With PBEsol+D3(BJ), we obtain for gallium aluminum nitride (GaAlN2) (P4/mmm) ((100) in-plane biaxial strain of +1%) an energy relative to the unstrained structure of 3.259 meV atom⁻¹ and an avg. in-plane stress (+ = tension) of 6.110 GPa.

With HISS, we obtain for NiAl2 intermetallic (Fm-3m) a volume of 14.8 Å3/atom.